Computed values

According to PBEsol, Pu4SeS3 [Pm-3m] has a lattice parameter a of 5.579 Å, a crystallographic density D_x of 11.01 g cm⁻³, an average distance from each atom to its closest neighbor of 2.789 Å, a d_min(Pu–first shell) of 2.789 Å and a longest Pu bond length in the first coordination shell of 2.789 Å.